[r²SCAN] glassy Bi0.5Pb0.5O1.25 (remark: a learned potential made the glass): static dielectric constant = 19.5
[r2SCAN+D3] amorphous Ge22Si6Te43.9Se28.1 (remark: a learned potential made the glass): formation energy per atom = -0.0726 eV/atom
[r2SCAN with HSE06's shift] glassy Ge0.3Sb0.11S0.59 (remark: a learned potential made the glass; this method failed a lab check: Tauc gap, between like materials): calculated optical band gap E_g from the Tauc plot = 1.73 eV
[r²SCAN] amorphous Si47La28Al25 oxynitride with 35% N (remark: a learned potential made the glass): static dielectric constant = 14.2
[r2SCAN+rVV10] glassy Ge0.23As0.17Se0.6 (remark: a learned potential made the glass): mass density ρ_m = 4.240 g/cm3, E = 16.5 GPa, mean coordination number (MCN) = 2.62, mean bond length = 2.401 Å, formation energy per atom = -0.140 eV/atom
[r2SCAN+rVV10] glassy Ge0.2P0.14Te0.59S0.07 (remark: a learned potential made the glass): mass density ρ_m = 4.968 g/cm3, E = 21.7 GPa, mean coordination number (MCN) = 2.59, mean bond length = 2.578 Å, formation energy per atom = 0.0648 eV/atom
[r²SCAN] amorphous In43Zn26Hf20Sn11 oxide (remark: a learned potential made the glass): static dielectric constant = 16.3
[r2SCAN with HSE06's shift] amorphous Si49H40N11 at 1.806 g/cm³ (remark: a learned potential made the glass; this method failed a lab check: refractive index): index of refraction at 633 nm = 2.674
[r²SCAN] amorphous Si64Zr25Al11 oxide (remark: a learned potential made the glass): static dielectric constant = 6.66
[r2SCAN+rVV10] glassy Ga0.53Zn0.33W0.14O1.545 (remark: a learned potential made the glass): mass density ρ_m = 5.611 g/cm3, E = 82.7 GPa, average cation coordination = 4.52, mean bond length = 1.907 Å, formation energy per atom = -1.94 eV/atom
[r2SCAN+rVV10] glassy Al0.58Si0.24Ta0.18O1.8 (remark: a learned potential made the glass): mass density ρ_m = 4.073 g/cm3, E = 117 GPa, average cation coordination = 4.60, mean bond length = 1.803 Å, formation energy per atom = -3.09 eV/atom
[r2SCAN+rVV10] glassy In0.15Ge0.15Te0.7 (remark: a learned potential made the glass): mass density ρ_m = 5.610 g/cm3, E = 23.0 GPa, mean coordination number (MCN) = 2.91, mean bond length = 2.783 Å, formation energy per atom = -0.0781 eV/atom
[r²SCAN] glassy silicon aluminum oxynitride (Al/(Si+Al) = 0.27, N/(N+O) = 0.63) (remark: a learned potential made the glass): static dielectric constant = 7.84
[r2SCAN with HSE06's shift] glassy In0.14Si0.29Te0.38Se0.19 (remark: a learned potential made the glass; this method failed a lab check: Tauc gap, between like materials): calculated optical band gap E_g from the Tauc plot = 1.35 eV
[r²SCAN] amorphous Si74Y26 oxynitride with 5% N (remark: a learned potential made the glass): formation energy per atom = -3.003 eV/atom
[r2SCAN+rVV10] glassy Ge0.08Sb0.4Te0.52 (remark: a learned potential made the glass): mass density ρ_m = 5.856 g/cm3, E = 22.8 GPa, mean coordination number (MCN) = 2.76, mean bond length = 2.872 Å, formation energy per atom = 0.0253 eV/atom
[r2SCAN with HSE06's shift] glassy Ta0.72Zr0.23Nb0.05O2.385 (remark: a learned potential made the glass): calculated optical band gap E_g from the Tauc plot = 4.65 eV, index of refraction at 633 nm = 2.107
[r2SCAN with HSE06's shift] glassy Sn0.06Ge0.18Si0.16Te0.6 (remark: a learned potential made the glass): index of refraction at 1550 nm = 3.864
[r2SCAN+rVV10] glassy Ti0.62Ge0.33Zr0.05O2 (remark: a learned potential made the glass): mass density ρ_m = 3.979 g/cm3, E = 85.9 GPa, average cation coordination = 5.04, mean bond length = 1.890 Å, formation energy per atom = -2.77 eV/atom
[r2SCAN+rVV10] glassy C-H (36 at.% H, balance C, density 1.629 g/cm³) (remark: a learned potential made the glass): E = 83.2 GPa, mean coordination number (MCN) = 3.22, mean bond length = 1.439 Å, formation energy per atom = 0.167 eV/atom, p = 0.62 GPa
[r2SCAN with HSE06's shift] glassy Nb0.35Al0.33Zr0.19Si0.13O2.01 (remark: a learned potential made the glass): calculated optical band gap E_g from the Tauc plot = 4.40 eV, index of refraction at 633 nm = 1.928
[r²SCAN] melt-quenched amorphous Co0.72Fe0.18B0.1 (remark: a learned potential made the glass): mass density ρ_m = 8.388 g/cm3, mean coordination number (MCN) = 12.4, mean bond length = 2.471 Å, formation energy per atom = 0.0561 eV/atom
[r²SCAN] melt-quenched amorphous Fe0.53Ni0.24Zr0.18Al0.05 (remark: a learned potential made the glass): mass density ρ_m = 7.504 g/cm3, mean coordination number (MCN) = 12.4, mean bond length = 2.683 Å, formation energy per atom = -0.0619 eV/atom
[r2SCAN with HSE06's shift] amorphous B56Si44 oxynitride with 6% N (remark: a learned potential made the glass): calculated optical band gap E_g from the Tauc plot = 6.84 eV, index of refraction at 633 nm = 1.503
[r2SCAN+rVV10] glassy La0.49Si0.23Zr0.16Sc0.12O1.695 (remark: a learned potential made the glass): mass density ρ_m = 5.187 g/cm3, E = 94.4 GPa, average cation coordination = 6.17, mean bond length = 2.269 Å, formation energy per atom = -3.60 eV/atom
[r²SCAN] glassy silicon magnesium yttrium aluminum oxynitride (Mg/(Si+Mg+Y+Al) = 0.31, Y/(Si+Mg+Y+Al) = 0.19, Al/(Si+Mg+Y+Al) = 0.12, N/(N+O) = 0.18) (remark: a learned potential made the glass): static dielectric constant = 9.57
[r²SCAN] glassy Sn0.76Mg0.19Ga0.05O1.79 (remark: a learned potential made the glass): static dielectric constant = 14.4
[r2SCAN with HSE06's shift] glassy Ge0.45As0.08Te0.19Se0.28 (remark: a learned potential made the glass; this method failed a lab check: Tauc gap, between like materials): calculated optical band gap E_g from the Tauc plot = 0.555 eV
[r2SCAN+rVV10] glassy Ge0.26As0.05Sb0.13Se0.56 (remark: a learned potential made the glass): mass density ρ_m = 4.693 g/cm3, E = 20.8 GPa, mean coordination number (MCN) = 2.74, mean bond length = 2.483 Å, formation energy per atom = -0.153 eV/atom
[r2SCAN with HSE06's shift] glassy Si0.48As0.2Se0.32 (remark: a learned potential made the glass): index of refraction at 1550 nm = 2.768
[r2SCAN+rVV10] glassy Hf0.5Si0.29Nb0.11La0.1O2.005 (remark: a learned potential made the glass): mass density ρ_m = 6.209 g/cm3, E = 93.6 GPa, average cation coordination = 5.48, mean bond length = 2.035 Å, formation energy per atom = -3.38 eV/atom
[r2SCAN with HSE06's shift] glassy Ge0.13As0.4Te0.08Se0.39 (remark: a learned potential made the glass): index of refraction at 1550 nm = 3.207